DFT results

| formula | space group | system | observed | method | remark | result |
|---|---|---|---|---|---|---|
| trigonal Hf3S2Se2Te2 | P3m1 | - | - | r2SCAN+rVV10 | without LO-TO splitting | highest zone-center phonon frequency 293 cm-1 |
| monoclinic BeBrCl2Cs | Cc | -2.4% [100] uniaxial strain | - | DFT-LDA | - | calculated smallest direct gap 4.796 eV |
| rhombohedral BiF6K2Rb | R3 | - | - | vdW-DF-cx | - | elastic Debye temperature 196.4 K |
| monoclinic AlGa3N3P | Pm | - | - | r²SCAN | - | energy of mixing from Ga3AlP4 and Ga3AlN4 in the Pm structure 193.2 meV/atom |
| monoclinic Sb3ScSe4Te2 | Pm | - | - | HSE06+D3(BJ) | - | formation energy -0.58 eV/atom |
| rhombohedral Ge3Si5 | R3m | +1.6% [0001] uniaxial strain | - | PET-OMAD-S (machine-learned potential) | - | lowest optical phonon at the zone centre (negative if imaginary) 55.86 cm⁻¹ |
| monoclinic InN6Sc5 | P2/m | - | - | optPBE-vdW | - | mean electron effective mass 0.30 m_e |
| cubic GaGeIr | F-43m | - | - | SevenNet-l3i5 (machine-learned potential) | - | volume 17.5 Å³/atom |
| orthorhombic BeS2Zn | Pmc2_1 | - | - | GLLB-SC | - | mean electron effective mass 0.40 m_e |
| triclinic Ag2BGaSSe3 | P1 | ε_biax = +2% in the (001) plane, all other strains zero | - | GGA-PBEsol | doubtful | static dielectric constant 12.5 |
| stannite Cu2SiTe4Zn | - | - | - | PET-OMAD-S (machine-learned potential) | without LO-TO splitting | highest zone-center phonon frequency 342 cm-1 |
| In2Se | P-3m1 | on the lattice of In2Te | - | HSEsol+SOC | doubtful | mean Fermi velocity 5.256 10⁵ m/s |
| tetragonal CaCu2S4Si | I-42m | +1.6% [100] uniaxial strain, lateral dimensions fixed | - | DFT-LDA | - | calculated smallest direct gap 1.952 eV |
| orthorhombic B3NP2 | Imm2 | +1.5% [010] uniaxial strain | - | GFN1-xTB (tight binding) | - | energy relative to the unstrained cell 3.030 meV/atom; uniaxial stress, positive in tension 6.548 GPa |
| K6Au2IBr3 | C2 | - | - | GGA-PBEsol | - | bulk modulus 14 GPa |
| cubic IrPd7 | Fm-3m | - | - | HSE | - | formation energy 0.07 eV/atom |
| orthorhombic Cs2Pd2PtSe4 | Fmmm | +1.5% equibiaxial strain in (010) | - | GGA-PBEsol | without LO-TO splitting | highest zone-center phonon frequency 246 cm-1 |
| rhombohedral Al2MgSr | R3m | - | - | SevenNet-l3i5 (machine-learned potential) | - | volume 26.9 Å³/atom |
| tetragonal NbNi2 | I4/mmm | - | - | vdW-DF3-opt1 | - | volume 12.9 Å³/atom |
| anti-ThCr2Si2-type BiEr2O2 | I4/mmm | - | - | TM | - | calculated band gap 0.00 eV |
| trigonal Ag2PbSe2 | P-3m1 | - | - | GGA-PBEsol | without LO-TO splitting | highest zone-center phonon frequency 165 cm-1 |
| rhombohedral InO3Sc | R3c | - | - | r²SCAN | without LO-TO splitting | highest zone-center phonon frequency 637 cm-1 |
| monoclinic Ba2CaSe4Sn | P2/m | - | - | PET-MAD-S 1.6 (machine-learned potential) | - | shear modulus (Hill average) 27.12 GPa; Young's modulus (Hill average) 67.56 GPa; Poisson's ratio (Hill average) 0.246; longitudinal speed of sound in a polycrystal 4.030 km/s; transverse speed of sound in a polycrystal 2.340 km/s; elastic Debye temperature 245.0 K |
| monoclinic B4FeRe3 | Pm | - | - | AM05 | - | net magnetic moment 0.24 μB/atom |
| Hg2Zn4SeTe5 | P3m1 | - | - | GGA-PBEsol | - | elastic constant C44 16.25 GPa; Poisson's ratio (Hill average) 0.323; longitudinal speed of sound in a polycrystal 3.350 km/s; transverse speed of sound in a polycrystal 1.714 km/s; elastic Debye temperature 185.8 K |
| Nb6IrSn | Pm-3 | - | - | HSE | - | calculated band gap 0.00 eV |
| CdHg2MgS4 | Cm | - | - | HSE | - | calculated band gap 1.60 eV |
| cubic As3B4Sb | P-43m | - | - | RPA@r2SCAN | - | energy of mixing from BAs and BSb in the F-43m structure 48.29 meV/atom |
| ScAlTe3 | P21/m | - | - | r²SCAN | - | lowest optical phonon at the zone centre (negative if imaginary) 32.31 cm⁻¹ |
| monoclinic Nb2Ta | C2/m | +1.5% [100] uniaxial strain | - | r²SCAN | - | longest distance from Ta to its first shell of neighbours 2.896 Å |
| rhombohedral Cd2HgS4Zn | R3m | +3% [1-100] uniaxial strain, lateral dimensions fixed | - | HSE | - | mean distance to the nearest neighbour 2.492 Å; shortest distance from Cd to its first shell of neighbours 2.549 Å; longest distance from Cd to its first shell of neighbours 2.565 Å |
| hexagonal aluminum antimonide | P6_3/mmc | ε_biax = +2% in the (0001) plane, all other strains zero | unstrained AlSb (sphalerite, F-43m): band gap 1.6 eV (298 K) | WC | - | calculated band gap 0.00 eV |